Task: estimate the DFT (r2SCAN) result for a neutral Ga vacancy defect (VGa) in chalcopyrite silver gallium telluride.
Answer: total magnetic moment change ΔM upon vacancy formation 0.00 μ_B

Q: What does DFT (r2SCAN) give for a neutral Cu vacancy defect (VCu) in DyCu3S3 (R-3) (remark: 4f moments left out)?
A: The total magnetic moment change ΔM upon vacancy formation is 0.00 μ_B.

Q: What does DFT (r2SCAN) give for a neutral N vacancy defect (VN) in Ti8Al4CN3 (P-3m1)?
A: The total magnetic moment change ΔM upon vacancy formation is 0.00 μ_B.

Task: estimate the DFT (r2SCAN) result for a neutral O vacancy defect (VO) in MgZnSnO4 (P4122).
Answer: total magnetic moment change ΔM upon vacancy formation 0.00 μ_B

Q: What does DFT (r2SCAN) give for a neutral N vacancy in antiperovskite Mg3AsN (Pm-3m) (remark: unsure)?
A: The total magnetic moment change ΔM upon vacancy formation is 0.00 μ_B.

Task: estimate the r2SCAN+rVV10 result for a neutral Ag vacancy in AgZnGaS3 (Cm).
Answer: total magnetic moment change ΔM upon vacancy formation 0.00 μ_B

Q: What does r2SCAN+rVV10 give for a neutral Mg vacancy defect (VMg) in ordered MgTe0.75Se0.25 (P-4m2)?
A: The total magnetic moment change ΔM upon vacancy formation is 2 μ_B.

Q: What does DFT (r2SCAN) give for a neutral Cu vacancy in Cu2GeTeS2 (Cc)?
A: The total magnetic moment change ΔM upon vacancy formation is 0.00 μ_B.

Q: What does r2SCAN+rVV10 give for a neutral Se vacancy defect (VSe) in spinel Y2CdSe4?
A: The total magnetic moment change ΔM upon vacancy formation is 0.00 μ_B.

Q: What does DFT (r2SCAN) give for a neutral N vacancy in TiTaN (P4/nmm)?
A: The total magnetic moment change ΔM upon vacancy formation is 0.00 μ_B.

Task: estimate the r2SCAN+U result for a neutral O vacancy defect (VO) in NiSnTeO6 (P-31c).
Answer: total magnetic moment change ΔM upon vacancy formation 0.00 μ_B

Q: What does DFT (r2SCAN) give for a neutral O vacancy defect (VO) in CaTi(BO3)2 (R-3)?
A: The total magnetic moment change ΔM upon vacancy formation is 0.00 μ_B.

Q: What does DFT (r2SCAN) give for a neutral Cu vacancy defect (VCu) in TmCuAgIn (F-43m) (remark: 4f moments left out)?
A: The total magnetic moment change ΔM upon vacancy formation is 0.00 μ_B.

Task: estimate the DFT (r2SCAN) result for a neutral Zn vacancy defect (VZn) in Cu2ZnSnTe2Se2 (C2).
Answer: total magnetic moment change ΔM upon vacancy formation 0.00 μ_B

Q: What does DFT (r2SCAN) give for a neutral N vacancy in ZrTi2N2 (R-3m)?
A: The total magnetic moment change ΔM upon vacancy formation is 0.00 μ_B.

Q: What does DFT (r2SCAN) give for a neutral Th vacancy defect (VTh) in NdTh2Pd2Si4 (C2/m) (remark: 4f moments left out)?
A: The total magnetic moment change ΔM upon vacancy formation is 0.00 μ_B.

Q: What does DFT (r2SCAN) give for a neutral Mn vacancy in MnRhAl2 (P4/mmm)?
A: The total magnetic moment change ΔM upon vacancy formation is -1.9 μ_B.

Q: What does DFT (r2SCAN) give for a neutral C vacancy defect (VC) in TaNb4C4 (I4/m)?
A: The total magnetic moment change ΔM upon vacancy formation is 0.00 μ_B.

Q: What does DFT (r2SCAN) give for a neutral Te vacancy in GaSiTe (R-3m)?
A: The total magnetic moment change ΔM upon vacancy formation is 0.00 μ_B.

Q: What does DFT (r2SCAN) give for a neutral N vacancy in Y3GeN (Cmcm)?
A: The total magnetic moment change ΔM upon vacancy formation is 0.00 μ_B.

Task: estimate the r2SCAN+rVV10 result for a neutral Zn vacancy in Sr2AgZn7 (Amm2).
Answer: total magnetic moment change ΔM upon vacancy formation 0.00 μ_B

Task: estimate the DFT (r2SCAN) result for a neutral Nb vacancy defect (VNb) in LaNb7O12 (P21/c).
Answer: total magnetic moment change ΔM upon vacancy formation 1 μ_B

Task: estimate the DFT (r2SCAN) result for a neutral N vacancy defect (VN) in La3SbN2 (P-3m1).
Answer: total magnetic moment change ΔM upon vacancy formation 0.00 μ_B

Task: estimate the DFT (r2SCAN) result for a neutral N vacancy defect (VN) in MgAl2GeN4 (Pmn21).
Answer: total magnetic moment change ΔM upon vacancy formation 1 μ_B

Task: estimate the DFT (r2SCAN) result for a neutral Sn vacancy defect (VSn) in ScAgSn2 (P4/mmm).
Answer: total magnetic moment change ΔM upon vacancy formation 0.00 μ_B

Task: estimate the DFT (r2SCAN) result for a neutral O vacancy defect (VO) in Ba3TaNbO7 (I4mm).
Answer: total magnetic moment change ΔM upon vacancy formation 0.19 μ_B

Q: What does r2SCAN+U give for a neutral O vacancy in Ca10AlTi8TaSi10O50 (P-1)?
A: The total magnetic moment change ΔM upon vacancy formation is 2 μ_B.

Q: What does DFT (r2SCAN) give for a neutral Se vacancy in Y5AuSe4 (I4/m)?
A: The total magnetic moment change ΔM upon vacancy formation is 0.00 μ_B.

Q: What does DFT (r2SCAN) give for a neutral O vacancy in Na2Mo2O7 (P-1)?
A: The total magnetic moment change ΔM upon vacancy formation is 0.00 μ_B.

Q: What does r2SCAN+rVV10 give for a neutral Ru vacancy defect (VRu) in MgRuSb (F-43m)?
A: The total magnetic moment change ΔM upon vacancy formation is 0.00 μ_B.

Task: estimate the DFT (r2SCAN) result for a neutral S vacancy defect (VS) in Mg2CdS3 (Fdd2).
Answer: total magnetic moment change ΔM upon vacancy formation 0.00 μ_B

Q: What does DFT (r2SCAN) give for a neutral O vacancy in Li2Nb4O11 (C2/c)?
A: The total magnetic moment change ΔM upon vacancy formation is 0.00 μ_B.